Simulation summary

Q: What does DFT-PBE give for Nb2O5 (space group P2/m)?
A: The minimum Nb–neighbor distance d_min is 1.903 Å.

Q: What does PBE+D3(BJ) give for potassium hexachloroniobate(V) (KNbCl6) (space group P2_1, monoclinic)?
A: The minimum Nb–neighbor distance d_min is 2.361 Å.

Task: estimate the DFT-PBEsol result for K2TaNbO6 (space group Fm-3m, cubic) (remark: doubtful).
Answer: minimum Nb–neighbor distance d_min 1.993 Å